Simulation summary

Q: What does r²SCAN give for fcc Ac?
A: The bulk modulus B_0 is 22 GPa.

Task: estimate the r²SCAN result for MgO2Sn [P4mm] (remark: doubtful: it includes the strain energy of another functional's geometry).
Answer: E_f -1.96 eV per atom

Task: estimate the GGA-PBE result for Ge6Nb5Ti5 [Amm2] (under uniaxial strain of +3.6% in the [100] direction, other dimensions fixed).
Answer: theoretical energy band gap 0.00 eV

Task: estimate the GGA-PBE result for BC2Hf2Zr [P3m1] (under uniaxial strain of -1% in the [0001] direction).
Answer: D(E) averaged from about 0.2 eV below to about 0.2 eV above E_F 0.251 states/eV per atom, energy difference ΔE with respect to the unstrained lattice 1.159 meV per atom and σ (uniaxial, tension positive) -2.977 GPa

Q: What does MACE-MPA-0 (machine-learned potential) give for CoRuSn2 [P6/mmm]?
A: The C44 is 58.02 GPa.

Q: What does GW (G0W0 from PBE) give for ordered W0.5Mo0.5Se0.5Te1.5 [P3m1]?
A: The theoretical energy band gap is 1.00 eV.

Q: What does MACE-MPA-0 (machine-learned potential) give for a 2D slab of FeS (remark: without LO-TO splitting)?
A: The ω_max(Γ) is 417 1/cm.

Q: What does EAM (force field) give for Mo3Ni [Pm-3m]?
A: The isotropic aggregate V_P is 4.000 km/s, the isotropic aggregate V_S is 1.815 km/s and the elastic-constant Debye temperature T_D is 242.7 K.